{"compound": "Si–C bond-breaking reaction of SiF3-CH2CH2SiH3 (a cluster modeling SiC or SiCO) with OH⁻ in water", "system": "3 additional explicit water molecules, 1 M etchant, associative mechanism", "method": "LC-ωPBE-D3(BJ)/SMD//B3LYP-D4", "remark": "this method missed its lab check; the change with temperature is unreliable", "decadic logarithm of the Eyring–Polanyi rate per bond in s⁻¹ at 80 °C with etchant at 1 mol dm⁻³": -8.6}
{"compound": "rupture of the Si–N linkage of Si(NH2)2F–N(SiH3)2 (a molecular model of silicon nitride) by H3PO4 and H3O⁺ acting together in water", "system": "associative mechanism, 3 additional explicit waters, preformed etchant complex at 1 mol/L", "method": "r2SCAN-D4/SMD//B3LYP-D4", "remark": "this method missed its lab check; the change with temperature is unreliable; probably overstates the barrier, as another protonated group would leave first; ωB97M-V's Si-N barriers are far below those from measured etch rates", "log10(k_Eyring/s⁻¹) per bond at 80 °C with 1 mol/L pre-associated etchant": 9.8, "log10(k_Eyring/s⁻¹) per bond at 160 °C with 1 mol/L pre-associated etchant": 9.5}
{"compound": "hydrolysis of the silicon-oxygen (Si-O) bond of the SiO2 model cluster SiF3-OSiH3 in water, promoted by ethanoic acid", "system": "3 additional explicit water molecules, 1 M etchant, associative mechanism", "method": "ωB97M-V/C-PCM//B3LYP-D4", "remark": "this method missed its lab check; the change with temperature is unreliable", "decadic logarithm of the Eyring–Polanyi rate per bond in s⁻¹ at 80 °C with etchant at 1 mol dm⁻³": 5.7}
{"compound": "aqueous-phase Si–N bond cleavage by H2O in the silicon nitride model cluster SiF3-N(SiH3)2", "system": "model with 2 extra explicit waters, reacting associatively in pure water", "method": "DLPNO-CCSD(T)/CBS//B3LYP-D4 plus ωB97M-V/SMD solvation", "remark": "this method missed its lab check; the change with temperature is unreliable; ωB97M-V's Si-N barriers are far below those from measured etch rates", "log10 of the Eyring rate constant per bond (s⁻¹) in pure water at 80 °C": 3.0, "log10 of the Eyring rate constant per bond (s⁻¹) in pure water at 160 °C": 3.0}
{"compound": "acid-hydrolytic rupture of the Si–N linkage of SiF3-N(SiH3)2 (a molecular model of silicon nitride) by H3O⁺ in aqueous media", "system": "no further explicit waters, etchant at 1 mol/L, associative path", "method": "DLPNO-CCSD(T)/CBS//B3LYP-D4 plus ωB97M-V/SMD solvation", "remark": "this method missed its lab check; the change with temperature is unreliable; with so few waters the barrier may be far off; ωB97M-V's Si-N barriers are far below those from measured etch rates", "decadic logarithm of the Eyring–Polanyi rate per bond in s⁻¹ at 80 °C with etchant at 1 mol dm⁻³": -2.4, "decadic logarithm of the Eyring–Polanyi rate per bond in s⁻¹ at 160 °C with etchant at 1 mol dm⁻³": -0.8}
{"compound": "Si-C bond breaking in SiF3-CH=CH2 by HF2⁻ in aqueous solution, modelling a low-k film as deposited or plasma-exposed", "system": "3 additional explicit water molecules, 1 M etchant, associative mechanism", "method": "DLPNO-CCSD(T)/CBS//B3LYP-D4 plus ωB97M-V/SMD solvation", "remark": "this method missed its lab check; the change with temperature is unreliable", "decadic logarithm of the Eyring–Polanyi rate per bond in s⁻¹ at 80 °C with etchant at 1 mol dm⁻³": -2.0}
{"compound": "rupture of the Si–O bond of Si(NH2)2(OH)-OSiH3 (a model cluster for silicon oxynitride) by a water molecule with the aid of NH3 in aqueous solution", "system": "3 additional explicit water molecules, 1 M etchant, associative mechanism", "method": "r2SCAN-D4/SMD//B3LYP-D4", "remark": "this method missed its lab check; the change with temperature is unreliable; probably overstates the barrier, as another protonated group would leave first", "decadic logarithm of the Eyring–Polanyi rate per bond in s⁻¹ at 80 °C with etchant at 1 mol dm⁻³": 1.9}
{"compound": "aqueous-phase reaction of HF2⁻ with SiF3-SiH(SiH3)2 (Si cluster model) that breaks the Si-Si bond", "system": "3 additional explicit water molecules, 1 M etchant, associative mechanism", "method": "PBE0-D3(BJ)/SMD//B3LYP-D4", "remark": "this method missed its lab check; the change with temperature is unreliable", "decadic logarithm of the Eyring–Polanyi rate per bond in s⁻¹ at 80 °C with etchant at 1 mol dm⁻³": 5.2}